Formula  Space group  Method  Remark  Heat of formation [eV atom⁻¹]
monoclinic VAu5  P2/m  DFT-PBEsol  -  0.0
rhombohedral ordered Hg0.2Zn0.8Se0.4Te0.6  R3m  TPSS  doubtful: it includes the strain energy of another functional's geometry  -0.4
cubic MgZnGa  F-43m  GAM  -  0.3
rhombohedral ZrCoGe2Si2  R3m  DFT-HSE06  -  -0.3
trigonal Ga2Al2N3P  P3m1  DFT-r2SCAN  -  -0.8
cubic TiPH  F-43m  DFT-PBEsol  -  -0.2
orthorhombic ordered WGe0.25Si1.75  Pmm2  DFT-PBEsol  -  -0.4
cubic Hf2PdAu  Fm-3m  rSCAN  doubtful: it includes the strain energy of another functional's geometry  -0.5